Computed values

At the PET-OMat-S (machine-learned potential) level, Ni3PtGeSi3 (Pm) shows a Hill shear modulus of 60.36 GPa, a Young's modulus (Voigt–Reuss–Hill average) of 160.5 GPa, a maximum zone-centre vibrational frequency of the computational cell of 405.6 cm^-1 and a mixing energy relative to Ni4GeSi3 and Pt4GeSi3 in the Pm structure of 1.474 meV/atom.